First-principles data

crystal, symmetry, method, remark, bulk modulus B_0 [GPa]
anti-K2NiF4-type OSb₂Sr₄, -, r2SCAN, -, 45
CaB2GeO6, R-3, PBEsol, -, 137
CsF₅GaRb, Pmmm, PET-MAD-S 1.6 (machine-learned potential), -, 28
MgCd2ZnO4, P3m1, PET-MAD-S 1.6 (machine-learned potential), -, 115
Au₂MgSc, P4/mmm, HSE06, -, 89
AlMg₆Sn, P4/mmm, PET-MAD-S 1.6 (machine-learned potential), -, 45
AgAlO₄Zn₂, I4̄2m, PET-OMat-S (machine-learned potential), -, 121
AlGa₆LaN₈, P4̄2m, PET-OMAD-S (machine-learned potential), -, 158
Ir₃LaZn₂, P6/mmm, SevenNet-0 (machine-learned potential), -, 149
CaGa₂O₅Pb, Cm, MACE-MPA-0+D3(BJ) (machine-learned potential), -, 118
CuGaMgPt, F4̄3m, PBEsol, -, 135
Al₂O₁₁Sn₄, P1̄, rVV10, -, 131
LaPdPtY, Amm2, PBEsol, -, 92
CuNi₂Ta₄, Cmmm, PBEsol, -, 221
NbWVC3, Amm2, PET-MAD-S 1.6 (machine-learned potential), -, 267
ZrTi5O2, Imm2, SevenNet-l3i5 (machine-learned potential), "doubtful: the cells may differ in a second way, such as a distortion that only some of them made, so their differences needn't come from the stated change", 112